{"formula": "MgSSc2SeTe2", "sg": "P1", "xc": "MACE-MPA-0 (machine-learned potential)", "incompressibility [GPa]": 21}
{"formula": "SrAl2C2", "sg": "P-3m1", "xc": "DFT-r2SCAN", "incompressibility [GPa]": 122}
{"formula": "Br4CaK2", "sg": "C2/m", "xc": "DFT-PBEsol", "incompressibility [GPa]": 14}
{"formula": "CuMo2Rh", "sg": "P4/mmm", "xc": "PET-OMAD-S (machine-learned potential)", "incompressibility [GPa]": 239}
{"formula": "CoMnNi2", "sg": "R-3m", "xc": "PET-OMat-S (machine-learned potential)", "incompressibility [GPa]": 158}
{"formula": "Au6SnW", "sg": "P4/mmm", "xc": "PET-OMat-S (machine-learned potential)", "incompressibility [GPa]": 125}
{"formula": "BiCdGaTe", "sg": "R3m", "xc": "DFT-PBEsol", "incompressibility [GPa]": 41}
{"formula": "ordered Ca3Mg0.5Cd1.5In0.5Ga0.5", "sg": "I4mm", "xc": "DFT-PBEsol", "incompressibility [GPa]": 35}
{"formula": "Au2EuP2Sr", "sg": "Imm2", "xc": "PET-OMat-S (machine-learned potential)", "incompressibility [GPa]": 67}
{"formula": "Mo2Ti2V", "sg": "R-3m", "xc": "DFT-HSE06", "incompressibility [GPa]": 185}
{"formula": "ordered BeSn0.5Ge0.5As2", "sg": "I-4", "xc": "PET-OMat-S (machine-learned potential)", "incompressibility [GPa]": 63}
{"formula": "La2MnNZn", "sg": "P4/mmm", "xc": "DFT-HSE06", "incompressibility [GPa]": 76}